Simulation summary

## non-crystalline Ta₂O₅ carrying 4.7 OH per nm² of surface, Hf atom (in C4H12HfN2; bonded to 2 N, and to 3 O of the surface) of the adsorbed product of the step O-H* + O-Hf(NMe2)3* → (O)2Hf(NMe2)2* + HNMe2 (earlier: Hf(NMe2)4 binds at O-H and loses NMe2 as HNMe2), θ = 0.79 nm⁻²
r²SCAN on r²SCAN+rVV10 geometries results
remark: one small patch, and a learned potential made the glass; the surface is metastable, as it has a lower form; the product may have lower forms
Bader charge of Hf (ground state): 2.46 e
Bader charge of Hf (with the core hole, counting its charge): 2.53 e
adsorbate's gain of Bader electrons with the core hole (which overstates the charge transfer): 0.38

## baddeleyite (ZrO₂), carbon replacing oxygen, O site, CN = 3 (Zr), d_avg = 2.09 Å, M = 1 μB (q = +3), 2 μB (q = +2)
DD-r²SCAN results
remark: it has rearranged away from the named sites; one charge is never the lowest (negative U); the spin is unsure
transition level above valence band (+3/+2): 3.32 eV
transition level below conduction band (+3/+2): 2.69 eV

## amorphous indium-zinc oxide (2:1 In:Zn), In atom (bonded to 5 O; 3.72 Å from the defect) at an O vacancy holding two H (charge +2; as one H on metal and a hydroxyl; the missing O was bonded to 4 In; nearest metals In at 1.9 Å, In at 2.0 Å, In at 2.4 Å, In at 2.6 Å and In at 3.3 Å)
HSE06 on r²SCAN geometries results
remark: such values missed their lab check, which had only other elements; a learned potential made the glass; includes a lasting rearrangement of the glass
quadrupole coupling C_Q of ¹¹⁵In: -183 MHz

## migration of Mg atoms through the bulk aluminum lattice
RPBE results
remark: the same calculation in r2SCAN missed its lab check
activation energy including any defect formation: 1.18 eV

## MoCl₅(a) → MoCl₄(a) + Cl(a) on the Mo(110) surface with a preadsorbed silicon density of 10.7 atoms/nm², simulation cell of 1.12 nm² in the surface plane
harmonic transition-state theory on rev-vdW-DF2 results
remark: this method missed its lab check on clean surfaces' barriers; an adsorbed state may be short-lived; it may split as it lands; no saddle, as the path falls straight to the products; may be too fast, as any rise to the separated fragments isn't counted
log10 of the forward rate constant in s⁻¹ (200 °C): 10.1
log10 of the forward rate constant in s⁻¹ (300 °C): 10.5
log10 of the forward rate constant in s⁻¹ (400 °C): 10.8

## rutile SnO₂ (P4₂/mnm), copper interstitial, 1×10²⁰ defects per cm³ in the +2 charge state, 1 unpaired spin each, without phonon-carrier scattering, isotropic average
HSE06 (partly with r²SCAN force constants) + T-matrix and Boltzmann transport results
remark: the same calculation in r2SCAN missed its lab check on dopants that give free carriers; the defect's scattering is probably a little low; leaves out scattering by the defect's spin or reorientation
lattice thermal conductivity at 200 K: 41.9 W/(m K)
lattice thermal conductivity at 400 K: 23.3 W/(m K)
lattice thermal conductivity at 600 K: 16.3 W/(m K)

## metathesis reaction SiBr₄ + SiH₂Cl₂ → SiHBr₃ + SiHBrCl₂ in the gas phase
PBE0-D3(BJ)//ωB97X-D3(BJ) results
remark: not checked against measurements
reaction enthalpy at 298 K: -7.9 kJ/mol

## a Si dangling bond (backed by three Si) near the interface of HfO2 on Si(001), 0.6 Å into the Si from interface 1, the upper (001) face of Si against HfO2, total charge 0, reaction: Si-H + H′2 → Si-H′ + HH′
r2SCAN results
remark: one path at one site in one model; an end point may not be fully relaxed; the same calculation in HSE06 missed its lab check
reaction energy (final less initial state): 0.10 eV

## ligand exchange in water ([Pd(CH₃N₅)(OH)(H₂O)₂]⁺ + CH₂N₅⁻ ⇄ [Pd(CH₂N₅)(CH₃N₅)(OH)(H₂O)] + H₂O), ligand, in any protonation state: 5-aminotetrazolate
ωB97M-V/SMD//B3LYP-D4 with 12 explicit outer waters plus a DLPNO-CCSD(T) correction found without them results
remark: the same calculation in ωB97M-V/SMD missed its lab check; the method's mean absolute error on like measurements is 2.3 log units
log10 of the binding constant at 25 °C: 9.0

## hydroxylated wurtzite ZnO(0001) surface with a bridging OH density of 5.6 nm⁻², reaction O-SnCl3* + H2O → O-SnCl2(OH)* + HCl (co-reactant's ligand exchange; following O-H* + SnCl4 → O-SnCl3* + HCl; the grafted Sn is bonded to one O and one OH of the surface), 1.08 nm² slab cell
transition-state theory on rev-vdW-DF2//r²SCAN+rVV10 results
remark: r2SCAN+rVV10 missed its lab check on barriers; a higher saddle may lie on the way; the barrier may be largely the molecule's release from another site; the polar slab has an unscreened field; the products lie above the transition state; the saddle may be that of another motion
log10 of the rate of crossing the barrier in s⁻¹ (from the gas at 1 Torr, per free site, 300 °C): 1.0
log10 of the rate of crossing the barrier in s⁻¹ (from the gas at 1 Torr, per free site, 400 °C): 1.2
log10 of the rate constant of crossing the barrier in s⁻¹ (from the adsorbed state, 100 °C): -4.5
log10 of the rate constant of crossing the barrier in s⁻¹ (from the adsorbed state, 200 °C): -0.6
log10 of the rate constant of crossing the barrier in s⁻¹ (from the adsorbed state, 300 °C): 2.0
log10 of the rate constant of crossing the barrier in s⁻¹ (from the adsorbed state, 400 °C): 3.8

## second transition state in the aqueous cleavage of the Ge-O bond of GeF3-OSi(OH)3 (a cluster model of a silicate of Ge) by HF with H3O⁺, 3 further explicit waters, etchant at 1 mol/L, its parts already together, associative path; at this point: Ge-O forms
B3LYP-D4/C-PCM results
Ge-O distance (bond to the leaving group): 1.781 Å
magnitude of the imaginary frequency: 60 cm-1
Ge-O distance (forming bond): 3.063 Å
angle between the forming bond and the bond to the leaving group: 75 degrees

## C (Fd-3m), complex of substitutional germanium and substitutional nitrogen, charge 0, spin 1/2, about Cs symmetry, nucleus: Ge with 1 N at 1.73 Å and 3 C at 1.77 to 1.79 Å, part of the defect, 2.69 Å from the atom with the most spin
DD-PBE0 on HSE06 geometries results
quadrupole coupling eQVzz/h of ⁷³Ge: -51.9 MHz
net spin on the atom (in its Voronoi cell): 0.002 electrons

## α-Al₂O₃ (R-3c), complex of yttrium replacing aluminum and an oxygen vacancy defect, charge +2, atom: Al with 5 O at 1.76 to 1.93 Å, 2.2 Å from the defect
r2SCAN results
Bader charge of Al (ground state): 2.46 e
change in the Bader charge of Al (from the perfect crystal): -0.05 e

## reaction 3 Al(N(CH3)2)3(g) + Sc(N(CH3)2)3(g) → Al3Sc(s) + 12 CH3NCH2(g) + 6 H2(g)
CCSD(T) with measured sublimation enthalpies and rev-vdW-DF2's formation energy of the solid results
reaction enthalpy at 298 K: 14.58 eV

## pre-reaction complex of the gas-phase ligand exchange SiH₂ClCH₃ + AlH₃ → SiH₃Cl + AlH₂(CH₃), 2S+1 = 1
ωB97X-D3(BJ) results
Al-C distance (bond that the reaction forms): 3.71 Å
Al-C Mayer bond order (bond that the reaction forms): 0.00

## the gas-phase ligand exchange SiH3N(CH3)2 + Ga(CH3)3 → SiH2(CH3)(N(CH3)2) + GaH(CH3)2
ωB97X-D3(BJ) results
Si-C distance (new bond in the first product): 1.87 Å
Si-C Mayer bond order (new bond in the first product): 1.10
Hirshfeld charge on the Si in the first product: 0.36 e
Ga-H distance (new bond in the second product): 1.58 Å
Ga-H Mayer bond order (new bond in the second product): 0.94
Hirshfeld charge on the Ga in the second product: 0.47 e

## clean hexagonal 4H-SiC(11-20), O atom (in C2H5O; bonded to C, and to Si of the surface) of reacted EtOH (split into C2H5O (on Si) and H (on C)), θ = 0.93 nm⁻²
r²SCAN+rVV10 results
remark: other products may be lower
bond length O-C: 1.42 Å
bond length O-Si (to the surface): 1.65 Å
height above the adsorbate-free surface's top heavy atom: 1.4 Å

## Pr-substituted Pbca ZrO₂ (antipolar orthorhombic), Pr/(all cations) = 18.8%, compensating O vacancy site fraction = 4.69%, fully relaxed, single Zr₂₆Pr₆O₆₁ SQS
HSE06 on r²SCAN+rVV10 geometries results
remark: not checked against measurements
energy relative to the monoclinic phase: 12.3 meV per formula unit

## bare β-Si₃N₄ (0001) surface, F atom (in C4F5; bonded to C; F-C 1.36 Å) of reacted octafluorocyclobutane (split into C4F5 (on N and Si) and 3 × F (on Si)), θ = 0.67 nm⁻²
HSE06 ΔSCF on r²SCAN+rVV10 geometries results
remark: not checked against measurements; the surface is metastable, as it has a lower form; other products may be lower
core-level F 1s binding-energy shift (relative to F bonded to C in gaseous C4F8): -2.46 eV

## β-Ga2O3 (C2/m), Cd on Ga's site, charge 0, spin 1/2, on the Ga site with 6 O at a mean 2.00 Å, about C1 symmetry, nucleus: Cd with 6 O at 2.11 to 2.26 Å, part of the defect, 2.17 Å from the atom with the most spin
PBEsol on HSE06 geometries results
remark: the isotropic part lacks core polarization
isotropic ¹¹¹Cd hyperfine coupling a: 204 MHz
axial ¹¹¹Cd hyperfine coupling b (A∥ = a + 2b): -53.4 MHz

## C interstitial near the polar-face interfaces of SiO₂ on 4H-SiC, model 3, 1.5 Å into the 4H-SiC from interface 1, the Si face, (0001), of 4H-SiC against SiO2, bonded to 2 C + 1 Si at charge +2, bonded to 1 C + 3 Si at charge -2, Fermi level at the VBM of 4H-SiC, against graphite
HISS results
remark: one site in one model; its depth differs with its charge; not checked against measurements
formation energy (charge -1): 7.41 eV
formation energy (charge -2): 11.06 eV

## diamond-cubic Ge (Fd-3m), complex of substitutional carbon and substitutional sulfur, total spin moment of 1 μB in the +1 charge state and 0 μB in the 0 charge state
HSE06 results
remark: such values missed their lab check
emission width at 0 K (electron capture at charge +1): 0.11 eV
emission width at 0 K (hole capture at charge 0): 0.11 eV

## bare θ-TaN(0001), ending in Ta, O atom (in C5HF6O2; bonded to C, and to 3 Ta of the surface; one of 2 alike) of reacted hexafluoroacetylacetone (enol) (split into C5HF6O2 (on Ta) and H (on Ta)), θ = 1.12 nm⁻²
RPBE ΔSCF on r²SCAN+rVV10 geometries results
remark: its lab check passed, but had no case like this; the surface is metastable, as it has a lower form; other products may be lower
core-level O 1s binding energy (from the Fermi level, calibrated to one measured line): 532.57 eV

## pristine Co(0001), surface Co atom (bonded to 9 Co, and to S of the adsorbate; 0.1 Å above the adsorbate-free surface's top heavy atom; one of 2 alike) beside intact adsorbed PhSH, θ = 1.19 nm⁻²
r²SCAN ΔSCF on r²SCAN+rVV10 geometries results
remark: its lab check passed, but had no case like this; at best metastable, as a reacted form is lower; about the mean of a spin-split line
core-level Co 2p3/2 binding-energy shift (relative to the substrate's own line): -0.08 eV
initial-state part of the Co 2p3/2 shift (relative to the substrate's own line): -0.18 eV
final-state (screening) part of the Co 2p3/2 shift (relative to the substrate's own line): 0.10 eV